First-principles data

BeGeP2 in I-42d / HSE06 hybrid DFT / calculated band gap 1.6 eV
Zn<sub>5</sub>SrP<sub>4</sub> in I-4m2, No. 119 / LAK / calculated band gap 0.9 eV
CaLaH5 in R3m / DD-r2SCANH with spin-orbit coupling / calculated band gap 1.8 eV
Ti<sub>2</sub>NiS<sub>4</sub> in Cm, No. 8 / HSE06 hybrid DFT / calculated band gap 0.2 eV
CaIn2Te4 in Cccm / HSE06 hybrid DFT / calculated band gap 1.5 eV
LiCrSe2 in P-3m1 / HSE06 hybrid DFT / calculated band gap 1.4 eV
WMgO<sub>4</sub> in Cmcm, No. 63 / HSE06 hybrid DFT / calculated band gap 6.3 eV [experiment: WMgO4 (wolframite, P2/c): band gap 4.06 eV (direct, optical absorption)]
GaAuTl<sub>2</sub>Se<sub>4</sub> in I4/mcm, No. 140 / HSE06 hybrid DFT / calculated band gap 0.2 eV
Al<sub>2</sub>BeC<sub>2</sub> in P6<sub>3</sub>/mmc, No. 194 / GGA-PBE / calculated band gap 0.0 eV
VCrF<sub>5</sub> in C2/c, No. 15 / r2SCAN+U+rVV10 / calculated band gap 1.2 eV
CoNbGe in Pnma, No. 62 / HSE06 hybrid DFT / calculated band gap 0.0 eV
TlLi<sub>5</sub> in F-43m, No. 216 / r2SCAN meta-GGA / calculated band gap 0.0 eV
BaCsCl<sub>3</sub> in Pnma, No. 62 / HSE06 hybrid DFT / calculated band gap 6.7 eV
As1 Br5 K2 in I4mm, no. 107 / HSEsol / calculated band gap 3.3 eV
Hf<sub>8</sub>C<sub>7</sub> in P-3m1, No. 164, NSP calculation / r2SCAN meta-GGA / calculated band gap 0.0 eV
NiMn<sub>2</sub>Na<sub>3</sub>P<sub>3</sub> in Cmme, No. 67 / r2SCAN meta-GGA / calculated band gap 0.0 eV